First-principles data

Compound  System  Method  Remark  Tensile surface stress along the 5.16 Å in-plane lattice vector (compression negative) [N/m]  Surface stress f⊥ (perpendicular to the 5.16 Å cell edge, positive for tension) [N/m]  Absolute value of the shear surface stress τxy with x parallel to the 5.16 Å lattice vector [N/m]
t-HfO2 (100) slab in vacuum (P42/nmc, 8 cation layers)  Miller indices refer to a 3.6 × 3.6 × 5.2 Å cell, 2 O per 37 Å² cell on each surface replaced by 2 F each  r2SCAN+rVV10  not checked against measurements; it may have no barrier to the lower form; only metastable  -0.54  0.45  0.01